Calculated properties

Y + In system (two neutral atoms in free space), lowest-energy spin-unrestricted solution found
functional: scalar-relativistic r2SCAN
S² expectation value at an internuclear distance of 0.7 Å: 6.01
S² expectation value at an internuclear distance of 0.8 Å: 2.01
S² expectation value at an internuclear distance of 0.9 Å: 2.01
S² expectation value at an internuclear distance of 1 Å: 2.01
S² expectation value at an internuclear distance of 1.1 Å: 2.01
S² expectation value at an internuclear distance of 1.2 Å: 2.01

Kr + Hf system (two neutral atoms in free space), lowest-energy spin-unrestricted solution found
functional: scalar-relativistic r2SCAN
S² expectation value at an internuclear distance of 2.4 Å: 2.22
S² expectation value at an internuclear distance of 2.6 Å: 2.10
S² expectation value at an internuclear distance of 2.8 Å: 2.11
S² expectation value at an internuclear distance of 3 Å: 2.11
S² expectation value at an internuclear distance of 3.25 Å: 2.12
S² expectation value at an internuclear distance of 3.5 Å: 2.12

Ta + Au system (two neutral atoms in free space), lowest-energy spin-unrestricted solution found
functional: scalar-relativistic r2SCAN
S² expectation value at an internuclear distance of 1.6 Å: 6.01
S² expectation value at an internuclear distance of 1.8 Å: 6.02
S² expectation value at an internuclear distance of 2 Å: 6.02
S² expectation value at an internuclear distance of 2.2 Å: 6.01

Ti + Cd system (two neutral atoms in free space), lowest-energy spin-unrestricted solution found
functional: scalar-relativistic r2SCAN
S² expectation value at an internuclear distance of 0.7 Å: 6.02
S² expectation value at an internuclear distance of 0.8 Å: 6.03
S² expectation value at an internuclear distance of 0.9 Å: 6.03
S² expectation value at an internuclear distance of 1 Å: 6.03
S² expectation value at an internuclear distance of 1.1 Å: 6.03
S² expectation value at an internuclear distance of 1.2 Å: 6.03

Ar + Pd system (two neutral atoms in free space), lowest-energy spin-unrestricted solution found
functional: scalar-relativistic r2SCAN
S² expectation value at an internuclear distance of 1.2 Å: 0.00
S² expectation value at an internuclear distance of 1.3 Å: 0.00
S² expectation value at an internuclear distance of 1.4 Å: 0.00
S² expectation value at an internuclear distance of 1.5 Å: 0.00
S² expectation value at an internuclear distance of 1.6 Å: 0.00
S² expectation value at an internuclear distance of 1.8 Å: 0.00

Co + In system (two neutral atoms in free space), lowest-energy spin-unrestricted solution found
functional: scalar-relativistic r2SCAN
S² expectation value at an internuclear distance of 0.7 Å: 0.00
S² expectation value at an internuclear distance of 0.8 Å: 2.02
S² expectation value at an internuclear distance of 0.9 Å: 2.05
S² expectation value at an internuclear distance of 1 Å: 2.02
S² expectation value at an internuclear distance of 1.1 Å: 2.02
S² expectation value at an internuclear distance of 1.2 Å: 0.00

Ne + Cs system (two neutral atoms in free space), lowest-energy spin-unrestricted solution found
functional: scalar-relativistic r2SCAN
S² expectation value at an internuclear distance of 0.6 Å: 0.99
S² expectation value at an internuclear distance of 0.7 Å: 0.75
S² expectation value at an internuclear distance of 0.8 Å: 0.75
S² expectation value at an internuclear distance of 0.9 Å: 0.75
S² expectation value at an internuclear distance of 1 Å: 0.75
S² expectation value at an internuclear distance of 1.1 Å: 0.75

Tc + W system (two neutral atoms in free space), lowest-energy spin-unrestricted solution found
functional: scalar-relativistic r2SCAN
S² expectation value at an internuclear distance of 1.4 Å: 0.76
S² expectation value at an internuclear distance of 1.5 Å: 0.76
S² expectation value at an internuclear distance of 1.6 Å: 0.78
S² expectation value at an internuclear distance of 1.8 Å: 0.81
S² expectation value at an internuclear distance of 2 Å: 2.11

Na + S system (two neutral atoms in free space), lowest-energy spin-unrestricted solution found
functional: scalar-relativistic r2SCAN
S² expectation value at an internuclear distance of 0.125 Å: 3.75
S² expectation value at an internuclear distance of 0.15 Å: 3.75
S² expectation value at an internuclear distance of 0.2 Å: 0.75
S² expectation value at an internuclear distance of 0.25 Å: 3.76
S² expectation value at an internuclear distance of 0.3 Å: 3.76
S² expectation value at an internuclear distance of 0.35 Å: 3.75

an isolated pair of neutral Ru and In atoms, lowest electronic state found, spin-unrestricted
functional: scalar-relativistic r2SCAN
S² expectation value at an internuclear distance of 0.8 Å: 0.75
S² expectation value at an internuclear distance of 0.9 Å: 0.75
S² expectation value at an internuclear distance of 1 Å: 0.76
S² expectation value at an internuclear distance of 1.1 Å: 0.90
S² expectation value at an internuclear distance of 1.2 Å: 0.82
S² expectation value at an internuclear distance of 1.3 Å: 0.77

an isolated pair of neutral O and P atoms, lowest electronic state found, spin-unrestricted
functional: scalar-relativistic r2SCAN
S² expectation value at an internuclear distance of 0.35 Å: 0.76
S² expectation value at an internuclear distance of 0.4 Å: 0.76
S² expectation value at an internuclear distance of 0.45 Å: 0.76
S² expectation value at an internuclear distance of 0.5 Å: 0.76
S² expectation value at an internuclear distance of 0.6 Å: 0.76
S² expectation value at an internuclear distance of 0.7 Å: 3.75

K + Os system (two neutral atoms in free space), lowest-energy spin-unrestricted solution found
functional: scalar-relativistic r2SCAN
S² expectation value at an internuclear distance of 0.3 Å: 0.76
S² expectation value at an internuclear distance of 0.35 Å: 0.76
S² expectation value at an internuclear distance of 0.4 Å: 0.76
S² expectation value at an internuclear distance of 0.45 Å: 0.76
S² expectation value at an internuclear distance of 0.5 Å: 0.76
S² expectation value at an internuclear distance of 0.6 Å: 0.75